When the point defect V_Mo (q = 0) in YZrMo4 (F-43m) (supercell of 24 atoms) is calculated with rMS-RPBEl, the average DOS within approximately ±0.4 eV of the Fermi level is 0.996 states/eV per atom.